HSE06 hybrid DFT run on W2GaC (space group R3m) finished: formation energy = 0.10 eV per atom
PET-OMat-S (machine-learned potential) run on MgFePd6 (space group Cmmm) finished: formation energy = -0.29 eV per atom
PET-OMat-S (machine-learned potential) run on TaMoSi (space group P-62m) finished: formation energy = -0.52 eV per atom
HSE06 hybrid DFT run on Cs3TaO4 (space group I-42m) finished: formation energy = -2.26 eV per atom
SOGGA run on CsGaSe2 (space group C2/c) finished: formation energy = -0.94 eV per atom
PET-OMat-S (machine-learned potential) run on MoRu3NiSi7 (space group Pmm2) (remark: doubtful: it relaxed to a cell whose proportions differ from the given one's by over 8%) finished: formation energy = -0.26 eV per atom
HSE06 hybrid DFT run on Ag3Cu3Sn2 (space group Pmmm) finished: formation energy = 0.04 eV per atom
DFT (PBEsol) run on Ir3Au (space group P4/mmm) finished: formation energy = 0.18 eV per atom
DFT-LDA run on Hf5Al3 (space group I4/mcm) (remark: doubtful: it includes the strain energy of another functional's geometry) finished: formation energy = -0.28 eV per atom
PET-MAD-S 1.6 (machine-learned potential) run on AuAg (space group R-3m) finished: formation energy = -0.04 eV per atom; vs experiment: Ag0.5Au0.5 (alloy, Fm-3m): formation enthalpy -0.95 kcal/mol (solid solution)
vdW-DF-C09 run on RuSn2 (space group Fm-3m) finished: formation energy = 0.00 eV per atom
DFT-LDA run on AuIn3As2S2 (space group P-4m2) finished: formation energy = -0.26 eV per atom
DFT (PBEsol) run on PdAuGa2 (space group P4/mmm) finished: formation energy = -0.34 eV per atom
rVV10 run on C26H26I2N2S3 (space group P-1) finished: formation energy = -0.08 eV per atom
PET-OMat-S (machine-learned potential) run on Cu2SnBi (space group P-3m1), P-3m1 order with 25% unlike pairs finished: formation energy = 0.07 eV per atom
HSE06 hybrid DFT run on CrRu5Si4 (space group P4/mmm) (remark: not the ground state) finished: formation energy = -0.68 eV per atom